First-principles data

DD-PBE0 on HSE06 geometries gives the gallium-nitrogen pair (Ga_In–N_O) in bixbyite In2O3 (charge 0, spin 1/2, on the In site with 6 O at a mean 2.19 Å, about C1 symmetry, nucleus: In with 5 O at 2.17 to 2.21 Å and 1 N at 2.25 Å, 2.25 Å from the atom with the most spin) (remark: the isotropic part lacks core polarization) an isotropic ¹¹⁵In hyperfine coupling a of -146 MHz and an axial ¹¹⁵In hyperfine coupling b (A∥ = a + 2b) of 2.62 MHz.
r2SCAN on HSE06 geometries predicts that a substitutional germanium impurity at the phosphorus site (Ge_P) in cubic InP [F-43m] (charge 0, spin 1/2, about C1 symmetry, nucleus: In with 3 P at 2.56 to 2.58 Å and 1 Ge at 2.58 Å, 2.58 Å from the atom with the most spin) (remark: sensitive to the k-mesh; the isotropic part lacks core polarization; in a test radical the isotropic part was over 25% off the all-electron value) has an isotropic ¹¹⁵In hyperfine coupling a of -56.9 MHz and an axial ¹¹⁵In hyperfine coupling b (A∥ = a + 2b) of 2.51 MHz.